DFT results

melt-quenched amorphous InGaZnO4 (quench rate 3 K/ps), 24 Ga atoms, defect-free, quenched sample 8 | r2SCAN (remark: not checked against measurements; a learned potential made the glass) | initial-state contribution to the gallium 1s binding-energy shift, averaged over the 16 atoms bonded to 4 O and referenced to the average of all gallium atoms: -0.02 eV | initial-state contribution to the gallium 1s binding-energy shift, averaged over the 7 atoms bonded to 5 O and referenced to the average of all gallium atoms: 0.02 eV
cyclic adsorbate cyclo[CH2CH2CH2CH2CHCH] on a Ru(0001) slab | rev-vdW-DF2 | vibrational zero-point energy change accompanying adsorption: -0.08 eV | q_Bader(ads): -0.17 e | work-function difference between the surface with and without the adsorbate, one adsorbate per 1.02 nm²: -1.13 eV | highest adsorbate normal-mode frequency (harmonic approximation): 2978 cm^-1
AbA BcB AbA polytype of 3-layer MoSe2, sites lettered from the bottom, anions in capitals | r2SCAN+rVV10 | lattice parameter fixed to that of the isolated monolayer: 3.302 Å | dipole potential step (upper vacuum relative to lower vacuum): 0.0 mV | P_2D (out of plane, positive upward): 0.000 pC/m
SiH2N(CH3)2(ads) → SiHN(CH3)2(ads) + H(ads) on Si-terminated Mo5Si3(110) | RPBE//rev-vdW-DF2 (remark: not checked against measurements) | reaction energy at infinite separation of the adsorbed species: -0.15 eV
monoclinic hafnium dioxide, Ag dopant on a Hf site, net spin 0 μB at charge -1 and 1 μB at charge -2 | r2SCAN | mass-weighted lattice relaxation ΔQ between the -1 and -2 charge states: 3.22 amu^½ Å | largest single-atom relaxation between charge states -1 and -2: 0.25 Å
Ta(NH2)(HF)F2(ads) → Ta(NH2)F2(ads) + HF(ads) on ε-TaN(10-11) (N termination) | harmonic transition-state theory on RPBE//rev-vdW-DF2 (remark: a reactant or product has no intact minimum) | base-10 logarithm of the forward reaction rate constant in s⁻¹ at 200 °C: 13.0 | base-10 logarithm of the forward reaction rate constant in s⁻¹ at 300 °C: 13.1 | base-10 logarithm of the forward reaction rate constant in s⁻¹ at 400 °C: 13.1
clean TiN(100) surface, ordered monolayer of the carboxylic acid C11H5F17O2 (R-COOH → RCOO* + ½ H2, R = 1H,1H,2H,2H-perfluorodecyl), 3.74 molecules per nm², 2 per cell | optB88-vdW on rev-vdW-DF2 geometries (remark: this kind of calculation missed its lab check; such changes were mostly too negative; noisy by about 0.05 eV) | coating-induced work function change: 2.30 eV
ZrO2 doped with 12.5% Ta (cation-site basis) in the polar orthorhombic Pca2_1 phase, with 3.12% cation vacancies (cation-site basis) as charge compensation, stress-free, one quasi-random Zr27Ta4O64 cell | r2SCAN+rVV10 | V/N_cation: 33.47 Å^3 | average polar anion displacement relative to the fluorite structure: 0.288 Å
amorphous indium-gallium oxide (1:2 In:Ga), Ga atom (bonded to 4 O at 1.79 to 1.93 Å), defect-free, quenched sample 2 | HSE06 on r2SCAN geometries (remark: such values missed their lab check; a learned potential made the glass) | ⁷¹Ga C_Q: 24.7 MHz
adsorbate-free Cu(111), Mo atom (in Cl2Mo; bonded to 2 Cl, and to 4 Cu of the surface) of the adsorbed product of the step MoCl3* → MoCl2* + Cl* (earlier: MoCl5 dissociates at its bond to Cl, then the fragment gives Cl to the face), coverage 1.14 per nm² | r2SCAN on r2SCAN+rVV10 geometries (remark: the product may have lower forms) | ground-state q_Bader(Mo): 0.98 e | Q_Bader of Mo (final state, incl. core-hole charge): 0.77 e | ground-state local spin moment of Mo: 2.70 μ_B | local spin moment of Mo in the presence of the core hole: 2.91 μ_B | Bader electron gain ΔN of the adsorbate in response to core ionization (overestimates the transferred charge): 1.12
neutral aqueous hydrolysis of SiH(GeH3)F–GeH3 (a cluster mimicking SiGe) at the Si–Ge bond, 3 further explicit waters, in pure water, associative path | ωB97M-V/SMD//B3LYP-D4 (remark: this method missed its lab check; ωB97M-V's barriers for Ge and SiGe are far above those from measured etch rates) | Gibbs free energy barrier at 25 °C (largest rise from the reactants or any preceding minimum): 72.0 kJ mol⁻¹ | lg(k/s⁻¹) per bond from Eyring theory in pure H2O at 25 °C: 0.2
isolated neutral N–Cr atom pair, lowest electronic state found, classical scattering by the repulsive part of the potential, by centre-of-mass energy | scalar-relativistic ωB97M-V (remark: not checked against measurements) | momentum-transfer cross section at 100 eV: 1.87 Å² | momentum-transfer cross section at 300 eV: 1.13 Å² | momentum-transfer cross section at 1000 eV: 0.535 Å² | momentum-transfer cross section at 3000 eV: 0.219 Å²